Simulation summary

fluorinated m-HfO2(-111) slab with 18.3 F atoms per nm² of surface, Mg atom (bonded to 6 C, and to F of the surface) of intact adsorbed MgCp2, coverage 0.76 per nm² | HSE06 ΔSCF on r2SCAN+rVV10 geometries (remark: not checked against measurements; the surface is metastable, as it has a lower form; partly dissociated, with a bond stretched by over 18%; a bond of the surface opens) | core-level Mg 2p3/2 binding-energy shift (relative to Mg bonded to 10 C in gaseous MgCp2) 1.23 eV
the reaction Al(C2H5)Cl* → AlCl* + C2H5* on Al-terminated NiAl(100) | RPBE//rev-vdW-DF2 (remark: this method puts whole depositions too far uphill) | reaction energy (each species adsorbed separately) -0.60 eV
gaseous HfCl2(NMe2)2, name: dichlorobis(dimethylamido)hafnium | binary-encounter-Bethe (BEB) theory on G0W0 levels//ωB97X-D3(BJ) (remark: not checked against measurements) | total electron-impact ionization cross section at 70 eV 28.3 Å² | total electron-impact ionization cross section at 100 eV 27.3 Å² | total electron-impact ionization cross section at 200 eV 21.4 Å² | total electron-impact ionization cross section at 500 eV 12.5 Å² | total electron-impact ionization cross section at 1000 eV 7.52 Å²
β-Si3N4(0001) surface with 6.0 NH2/nm² and 6.0 NH/nm², reaction N-H* + As(NMe2)3 → N-As(NMe2)2* + HNMe2 (first ligand exchange), 1.50 nm² cell | rev-vdW-DF2//r2SCAN+rVV10 (remark: not checked against measurements) | adsorption energy before reaction (negative if bound) -0.53 eV | reaction energy (from the separated reactants to the separated products) -0.39 eV | reaction energy (from the separated reactants to the adsorbed products, before desorption) 0.54 eV
Ru(10-10) with a terrace F density of 1.1 per nm², etch step *Ru + *F → RuF(g) (the Ru is an adatom, and takes F from the terrace), 0.92 nm² cell | r2SCAN+rVV10 (remark: not checked against measurements; r2SCAN+rVV10's magnetism here may be an artefact; the open-shell product is less sure; the saddle may be that of another motion) | overall barrier (largest rise from any state to a later one, desorption included) 5.94 eV
diamond(111) bearing one H atom on each of its top C atoms, etch step (*C)3CH + CF3(g) → (*C)3C• + CHF3(g) (CF3• taking H), 0.88 nm² cell | HSE06-D3(BJ)//r2SCAN+rVV10 (remark: not checked against measurements) | adsorption energy before reaction (negative if bound) -0.15 eV | reaction energy (from the separated reactants to the separated products) -0.24 eV | reaction energy (from the separated reactants to the adsorbed products, before desorption) -0.50 eV | desorption energy of the gaseous product 0.26 eV
one Ne atom on free-standing graphene with a trivacancy, at the transition state for passing through | r2SCAN+rVV10 | harmonic wavenumber of the guest with the sheet held still (highest mode) 474 cm-1 | harmonic wavenumber of the guest with the sheet held still (2nd highest mode) 309 cm-1 | imaginary wavenumber along the path with the sheet held still 217 cm-1
diamond cubic silicon, Pt–Sn complex (Pt_Si–Sn_Si), charge +1, spin 1/2, about Cs symmetry, nucleus: Si with 4 Si at 2.35 to 2.36 Å, 3.77 Å from the atom with the most spin | PBEsol on HSE06 geometries | net spin on the atom (in its Voronoi cell) 0.018 electrons
indium gallium zinc oxide [R3m], Br-on-O substitution (Br_O), ordered model, (1 Ga + 3 Zn)-coordinated O site, charge +1 | r²SCAN | on-site force constant of Br (softest direction) 8.8 eV/Å² | on-site force constant of Br (intermediate direction) 9.4 eV/Å² | on-site force constant of Br (stiffest direction) 9.4 eV/Å²
Mo(100) + 1.3 Br/nm² (adsorbed on the bare surface), reaction HBr(g) → Br(surface) + 1/2 H2(g), 0.79 nm² cell | rev-vdW-DF2//r2SCAN+rVV10 (remark: r2SCAN+rVV10 missed its lab check; a rebuilt layer, which a real surface needn't reach; r2SCAN+rVV10's magnetism here may be an artefact) | mean reaction energy (from zero up to this coverage) -2.53 eV
Ge dangling bond bonded to two Si atoms and one Ge atom near the interface between SiO2 and fully relaxed Si0.25Ge0.75(001), 0.9 Å into the Si0.25Ge0.75 from interface 1, total charge 0, reaction: Ge-H + H2O → Ge-OH + H2 | r²SCAN (remark: one path at one site in one model; an end point may not be fully relaxed; the reactants have a lower arrangement; not checked against measurements) | energy of the initial state relative to the neutral passivated site alone and H2O in the gas -0.19 eV
reaction CoCp(CO)2* → Co(CO)2* + (Cp)* on Co/Si-terminated CoSi(100) precovered with 14.1 Si per nm², 1.56 nm² cell | rev-vdW-DF2 (remark: this method missed its lab check on clean surfaces' barriers; the surface itself rearranges; the barrier may be too high, as the path starts above the reactants' lowest state; DFT didn't follow the whole path) | activation barrier from the adsorbed reactant 0.53 eV
a free-standing (101) film of 5 cation layers cut from tetragonal (P42/nmc) Hf0.5Zr0.5O2, indexed on a 3.6 × 3.6 × 5.2 Å cell, Hf and Zr in alternate planes, with 3 NH3 taken up on each face per 45 Å² cell | r2SCAN+rVV10 (remark: not checked against measurements; it may have no barrier to the lower form; sensitive to the arrangement of H; only metastable) | magnitude of the difference between its faces' vacuum levels 0.08 eV
reaction Rh(EtCp)(cod)* → Rh(cyclo[C(CHCH3)CHCHCHCH])(cod)* + H* on Rh(100), cod: 1,5-cyclooctadiene | RPBE//rev-vdW-DF2 (remark: an adsorbed state has a lower form, perhaps behind a barrier; the reactant is unbound in this method, so this means little) | activation barrier from the adsorbed reactant 0.35 eV
rutile SnO2(110) fluorinated to a coverage of 9.3 F atoms/nm², reaction Sn(NH2)* + 3 F* → Sn vacancy + SnF3(NH2)(g) at a top Sn atom (originally bonded to 5 O and 1 F), 1.29 nm² cell | r2SCAN+rVV10 (remark: not checked against measurements; a state may be metastable; sensitive to the slab's thickness) | desorption energy of the etch product 5.93 eV
HfSiO4 [I41/amd], Ti on Hf's site next to a vacancy of O, charge 0, atom: Ti with 7 O at 2.02 to 2.24 Å, part of the defect | PBEsol ΔSCF on r2SCAN geometries (remark: such values missed their lab check, which had only other elements; less sure, as charge may have moved towards the hole) | core-level Ti 2p binding-energy shift (relative to Ti on Hf's site at charge 0) -0.92 eV
single-layer Ga2Se3 with an α-In2Se3-type structure, at -4% biaxial strain, uniform polarization reversal at fixed lattice, starting with the fourfold metal below and sixfold above, s is the path length over all atoms | r2SCAN+rVV10 (remark: not checked against measurements) | height of the middle anion above the metals' mean at s = 2.1 Å 0.00 Å
step in which adsorbed Pt(CH2CHCH2) and adsorbed O react to give adsorbed Pt(CH2CHCH) and adsorbed OH on Pt(111) | r2SCAN+rVV10//rev-vdW-DF2 (remark: this method puts whole depositions too far uphill) | reaction energy (each species adsorbed separately) 0.25 eV
diffusion of the pair of substitutional S and a vacancy on Si sites along the (103)[010] symmetric tilt grain boundary in C11b MoSi2 | GGA-PBEsol (remark: not checked against measurements) | segregation energy from the same defect in bulk MoSi2 (negative if bound) -1.32 eV
IrO2 [P42/mnm], V migration by the vacancy mechanism, on Ir's site, paired with a vacancy of Ir | r²SCAN | Bader charge of V (in the lowest state) 2.27 e | magnetic moment of V (in the lowest state) 0 μB | relaxation volume (in the lowest state) -4.9 Å³ | shortest V-O distance (in the lowest state) 1.70 Å
Si2N2O-covered Si(001), O atom (bonded to 2 Si at 1.59 to 1.60 Å with an angle of 120°; 3.8 Å from the defect's centre; 4.0 Å into the amorphous Si2N2O from the interface) at an N vacancy (charge +1; 0.7 Å into the amorphous Si2N2O from the interface) in a stack | PBEsol ΔSCF on HSE06 geometries (remark: atoms' shifts narrowly missed their lab check; one small model of the interface; atoms move off their sites) | core-level O 1s binding-energy shift (relative to the same atom without the defect) 0.38 eV | initial-state part of the O 1s shift (relative to the same atom without the defect) 0.36 eV | final-state (screening) part of the O 1s shift (relative to the same atom without the defect) 0.02 eV
alpha-quartz silica [P3221], Hf–S complex (Hf_Si–S_O), charge +1, spin 1/2, about C1 symmetry, nucleus: S with 1 Si at 2.13 Å and 1 Hf at 2.74 Å, part of the defect and with the most spin | HSE (remark: the isotropic part lacks core polarization) | principal ³³S hyperfine value (smallest in size) -63.3 MHz | principal ³³S hyperfine value (middle in size) -65.0 MHz | principal ³³S hyperfine value (largest in size) 188 MHz
Ti5Si3 [P63/mcm], V migration by the vacancy mechanism, on Ti's site, paired with a vacancy of Ti | PBEsol on r2SCAN geometries (remark: the same calculation in r2SCAN missed its lab check) | activation energy of diffusion at a fixed vacancy concentration 3.06 eV
amorphous In-Zn oxide (In:Zn = 1:5), O atom (neighbours Zn at 1.91 Å (which has 4 O), Zn at 1.97 Å (4 O), Zn at 2.02 Å (4 O), In at 2.25 Å (6 O)), defect-free, quenched sample 1, 1 eV broadening, energy scale calibrated to ZnO's measured peak | r2SCAN with a full core hole (remark: not checked against measurements; a learned potential made the glass) | peak cross-section of the O K-edge absorption (1st of 2 peaks) 1.10 Mb | peak cross-section of the O K-edge absorption (2nd of 2 peaks) 0.59 Mb
reaction of Si(OH)3-F with aqueous H3O⁺ that breaks the Si-F bond by acid hydrolysis, 4 further explicit waters, etchant at 1 mol/L, associative path | r2SCAN-D4/SMD//B3LYP-D4 (remark: this method missed its lab check; probably too high, as the hydronium must stay beside the bond) | Gibbs energy barrier at 25 °C (largest rise from the reactants or any minimum reached first) 79.3 kJ/mol | log10 of the Eyring rate per bond in s⁻¹ (25 °C, 1 mol/L of etchant) -1.1
cubic Y2O3 [Ia-3], N on O's site next to Si on Y's site, charge +3, spin 1/2, on the Y site with 6 O at a mean 2.28 Å, about C1 symmetry, nucleus: O with 1 N at 1.38 Å and 3 Y at 2.30 to 2.55 Å, 1.38 Å from the atom with the most spin | PBEsol on HSE06 geometries | isotropic ¹⁷O hyperfine coupling a -8.02 MHz | axial ¹⁷O hyperfine coupling b (A∥ = a + 2b) -35.6 MHz | quadrupole coupling eQVzz/h of ¹⁷O -10.9 MHz | net spin on the atom (in its Voronoi cell) 0.211 electrons
supported Sb_5 on the bare CoSi2(111) surface terminated by the Si-Co-Si trilayer, lowest flat-lying form | r2SCAN+rVV10 | shortest Sb-Sb distance within the cluster 2.98 Å | shortest distance to a surface Co atom 2.59 Å | net Bader charge on the cluster 0.51 e | net Hirshfeld spin moment on the cluster 0.0 μB | adhesion energy against the free cluster frozen in this shape (positive if bound) 12.35 eV
a (110) superlattice of perovskite SrTiO3 and SrZrO3, 1 and 3 cation planes in turn, stress-free, space group P21, pseudocubic axes a ≤ b | DFT-LDA (remark: not checked against measurements; the cell is polar, so this may be a frozen ferroelectric's response; omits the quantum motion that keeps real SrTiO3 non-polar) | ionic polarization from formal charges 7.4 μC/cm²
trimolybdenum silicide [Pm-3n], Cd-on-Si substitution (Cd_Si), rich limits set by the pure elements or spontaneous vacancies, ignoring other compounds | RPBE on r2SCAN geometries (remark: not checked against measurements) | solution energy (Mo-rich, Cd from bulk Cd) 1.49 eV | solution energy (Si-rich, Cd from bulk Cd) 2.72 eV
conversion of [Sn(OH)6]²⁻ and C2H5NO2 to [Sn(C2H4NO2)(OH)5]²⁻ and H2O in the aqueous phase, ligand, in any protonation state: glycinate | ωB97M-V/SMD//B3LYP-D4 with 12 explicit outer waters (remark: not checked against measurements, and ωB97M-V/SMD's mean absolute error on binding constants is 2.5 log units) | log10 of the equilibrium constant at 25 °C 1.1 | standard Gibbs energy of reaction at 25 °C -6.2 kJ/mol
a-InGaZnO (In:Ga:Zn = 1:4:1), O atom (bonded to 1 In and 2 Ga; 2.47 Å from the defect) at an O vacancy holding one H (charge +1; as H on metal; the missing O was bonded to 1 In and 3 Ga; nearest metals Ga at 1.9 Å, Ga at 2.1 Å, Ga at 2.5 Å, In at 2.5 Å and Ga at 3.2 Å) | r²SCAN (remark: such values missed their lab check; a learned potential made the glass) | quadrupole coupling C_Q of ¹⁷O 5.57 MHz | field-gradient asymmetry η 0.39
the aqueous cleavage of the Si-O bond of SiF3-OSi(OH)3 (a cluster model of SiO2) by HF, 1 further explicit water, etchant at 1 mol/L, associative path | DLPNO-CCSD(T)/CBS//B3LYP-D4 plus ωB97M-V/SMD solvation (remark: this method missed its lab check; a structure keeps a stray imaginary mode) | Gibbs energy of the second intermediate relative to the separated reactants (adduct, 25 °C) 31.3 kJ/mol